Calculated properties

A sheet of CdF2 was studied in DFT-r2SCAN, where its ionization energy equals 9.14 eV. Within DFT-HSE06, an atomically thin sheet of HfZrTi2Se8 (uniaxially strained in-plane by +1%, normal to a shortest lattice vector, remaining dimensions unchanged) is found to have an ionization energy of 5.83 eV. An atomically thin sheet of SnInSbTe4 was studied in HSEsol (remark: doubtful), where its ionization energy equals 5.46 eV. A sheet of SnS2 (-2.4% biaxial strain in its plane) was studied in DFT-PBEsol, where its ionization energy equals 6.51 eV. A sheet of Ge2Bi2S5 was studied in DFT (LDA), where its ionization energy equals 6.02 eV. An atomically thin sheet of WMo2S6 (both in-plane lattice constants changed by +4.5%) was studied in DFT-HSE06, where its ionization energy equals 6.08 eV. A sheet of WMoO6 (+1% biaxial strain in its plane) was studied in SCAN (remark: doubtful), where its ionization energy equals 9.18 eV. An atomically thin sheet of Sb2S3 (uniaxially strained by -1.6% along a shortest lattice vector) was studied in DFT-PBEsol, where its ionization energy equals 5.33 eV. Within DFT-PBEsol, an atomically thin sheet of Pb2SSe (both in-plane lattice constants changed by +0.8%) (remark: doubtful) is found to have an ionization energy of 4.42 eV. A sheet of Sn2PtS6 was studied in MS0, where its ionization energy equals 6.64 eV. An atomically thin sheet of InSbSiTe4 (at the lattice parameters of InSbGeTe4) was studied in DFT (LDA) (remark: doubtful), where its ionization energy equals 4.77 eV. Within DFT (LDA), an atomically thin sheet of Sn2SeTe is found to have an ionization energy of 4.08 eV. Within DFT (LDA), an atomically thin sheet of CdI2 is found to have an ionization energy of 6.41 eV. Within DFT-HSE06, an atomically thin sheet of CdBr2 (+1% in-plane uniaxial strain perpendicular to the shortest lattice vector) is found to have an ionization energy of 8.00 eV. An atomically thin sheet of GeSc2Se4 was studied in TASK (remark: doubtful), where its ionization energy equals 5.06 eV. Within MS2, an atomically thin sheet of GeBiSbTe4 (remark: doubtful) is found to have an ionization energy of 5.24 eV. An atomically thin sheet of InGa2TeSe2 (uniaxially strained in-plane by +3%, normal to a shortest lattice vector, remaining dimensions unchanged) was studied in DFT (LDA) (remark: doubtful), where its ionization energy equals 5.31 eV. Within optB88-vdW, a sheet of GeBiSbS4 is found to have an ionization energy of 5.72 eV. Within DFT (LDA), an atomically thin sheet of InI3 is found to have an ionization energy of 6.38 eV. A sheet of SnGeS4 (on the lattice of SnGeSe4) was studied in vdW-DF-cx, where its ionization energy equals 6.92 eV. An atomically thin sheet of Ge2Bi2Se5 (both in-plane lattice constants changed by +1%) was studied in DFT (LDA), where its ionization energy equals 5.67 eV. Within DFT (LDA), an atomically thin sheet of Sn4Se3Te is found to have an ionization energy of 4.36 eV. An atomically thin sheet of InCl3 was studied in DFT-HSE06, where its ionization energy equals 9.19 eV. An atomically thin sheet of AmOI was studied in DFT-HSE06, where its ionization energy equals 6.73 eV. An atomically thin sheet of CoCrS2Br2 (uniaxially strained by +1% along a shortest lattice vector) was studied in DFT (LDA), where its ionization energy equals 5.75 eV. Within DFT (LDA), an atomically thin sheet of Ga2TeSe (remark: doubtful) is found to have an ionization energy of 5.57 eV. Within DFT-PBEsol, an atomically thin sheet of USbAsO6 (both in-plane lattice constants changed by +3%) (remark: doubtful) is found to have an ionization energy of 6.35 eV. Within PBE0@PBE, an atomically thin sheet of InSe (uniaxially strained by +0.8% along a shortest lattice vector) is found to have an ionization energy of 6.72 eV. Within HSE06@PBE, an atomically thin sheet of In3GaTe4 (uniaxially strained by +1.5% along a shortest lattice vector) is found to have an ionization energy of 5.69 eV. A sheet of CrPS4 was studied in DFT (LDA), where its ionization energy equals 5.59 eV. An atomically thin sheet of C3NH5Br was studied in mBEEF, where its ionization energy equals 7.15 eV. An atomically thin sheet of Ge2SSe was studied in WC, where its ionization energy equals 4.40 eV.